DFT results

Within DD-RSH-CAM, hafnium substituting for cadmium (HfCd) in cadmoselite (CdSe) is found to have a distance from the Hf atom to its nearest neighbour, Se (charge +2) of 2.54 Å and a displacement of the Hf atom from the lattice site (charge +2) of 0.03 Å.

Within hybrid DFT (HSE06), Hf_ad on free-standing ML 2H-MoSe2 (remark: the same atoms are lower as another defect; such sites, shapes and spins missed their lab check) is found to have a distance from the Hf atom to its nearest neighbour, Se (charge -1) of 2.42 Å, a height of the Hf atom above the sheet's outer atomic plane (charge -1) of 0.84 Å and a Bader charge of the Hf atom (charge -1) of 1.43 e.